crystal  case  theory  remark  depth of the impinging particle after 1.3 fs of simulation time [Å]  depth of the impinging particle after 24 fs of simulation time [Å]  depth of the impinging particle after 44.4 fs of simulation time [Å]  depth of the impinging particle after 64.8 fs of simulation time [Å]  depth of the impinging particle after 85.6 fs of simulation time [Å]  depth of the impinging particle after 104 fs of simulation time [Å]
adsorbate-free Pt(111)  one impact of a neutral 6.8 eV Xe atom, incident axis tilted 45° from the surface normal, two top-layer Pt atoms 1.69 and 0.41 Å off axis, slab T = 0 K, depth from the top host atom (+ below, − above)  r²SCAN molecular dynamics  one trajectory, not a mean  -4.27  -3.76  -3.30  -2.84  -2.39  -2.10